Calculated properties

## Y$_2$Pd$_4$InGe$_3$ in No. 21, tantalum on the yttrium site (TaY), 1-in-6 replacement
r2SCAN+D3(BJ)-ATM results
DOS near E$_F$ (about ±0.4 eV): 0.502 states/eV per atom

## HfTi3P2 in I4mm, neutral P vacancy (next to 1 Hf and 8 Ti), 30-atom cell
DFT (r2SCAN) results
DOS near E$_F$ (about ±0.4 eV): 0.653 states/eV per atom

## Sr$_2$Rh$_3$Zn in No. 166
TM results
DOS near E$_F$ (about ±0.4 eV): 0.909 states/eV per atom

## Ta$_4$W$_2$Mo$_3$ in No. 164
DFT (r2SCAN) results
DOS near E$_F$ (about ±0.4 eV): 0.623 states/eV per atom